First-principles data

Q: What does r2SCAN+rVV10 give for the reaction Ru(tmm)(CO)3 → RuC7H6O3* (in which its C bonds to the surface's O; Ru(tmm)(CO)3 = tricarbonyl(trimethylenemethane)ruthenium) on bare amorphous HfO2 (1.19 nm² cell) (remark: this method missed its lab check on barriers; one patch of a glass that a learned potential made; the adsorbed molecule has a nearly broken bond)?
A: The activation barrier (from the adsorbed state) is 0.32 eV.